First-principles data

- NiO2 (space group P63mc): rVV10 elastic stiffness coefficient c33 52.59 GPa, elastic stiffness coefficient c44 10.98 GPa, ν_H 0.264
- monoclinic Ga2Se2S (space group #8), at the lattice parameters of Sb2Se2S: HSE (remark: doubtful: a control may not isolate what it is meant to, or may not be quite as described) computed VBM–CBM gap 1.15 eV
- trigonal CsGeO6I (space group #149): MACE-MPA-0 (machine-learned potential) G_Hill 17.01 GPa, VRH Young's modulus 44.26 GPa, elastic stiffness coefficient c11 127.3 GPa, elastic stiffness coefficient c12 49.56 GPa, elastic stiffness coefficient c13 8.25 GPa, elastic stiffness coefficient c33 33.50 GPa
- CuAsN2 (space group Fdd2), I-4 order: HSE computed VBM–CBM gap 1.35 eV